Calculated properties

Calculations on BeLa<sub>2</sub>Sb<sub>2</sub>S in P-6m2 with DFT-PBE yield a formation enthalpy of -0.65 eV atom⁻¹.

With hybrid DFT (HSE06), we obtain for KTlTe in Pnma a computed VBM–CBM gap of 1.34 eV.